DFT results

At the RPA, on RPBE's structures level, a (100)-oriented monoclinic InNi$_{3}$S$_{2}$Sn surface (P2/m, #10) shows a RPA adsorption energy of CO of -1.31 eV. According to RPA, on RPBE's structures, a (001)-oriented tetragonal Al$_{2}$Ir$_{4}$Si$_{2}$Sr surface (I4/mmm, #139) has a RPA adsorption energy of CO of -0.53 eV. At the RPA, on RPBE's structures level, a (112)-oriented tetragonal Ni$_{2}$Si$_{2}$Th surface (I4/mmm, #139) (sites: 2) shows a RPA adsorption energy of CO of -1.21 eV. At the RPA, on RPBE's structures level, the (001) surface of WPtAg (P4/nmm) (sites: 2) shows a RPA adsorption energy of CO of -0.05 eV. According to RPA, on RPBE's structures, a (010)-oriented orthorhombic Al$_{4}$Ru$_{4}$ScTi surface (Cmmm, #65) (sites: 2) has a RPA adsorption energy of CO of -0.32 eV. At the RPA, on RPBE's structures level, the (11-20) surface of NiAs-type PtBi (P63/mmc) (sites: 2) shows a RPA adsorption energy of CO of -0.74 eV. At the RPA, on RPBE's structures level, the (111) surface of NiPd3Cu2In2 (Fmmm) (sites: 2) shows a RPA adsorption energy of CO of -1.27 eV. At the the study of adsorption in the RPA (on RPBE's orbitals and r2SCAN+rVV10's structures) level, the (01-12) surface of Mg4HfTi3N8 (R-3m) (sites: 2) shows a RPA adsorption energy of CO of -0.24 eV and a RPA energy of atop CO relative to its most stable non-atop site of -0.34 eV.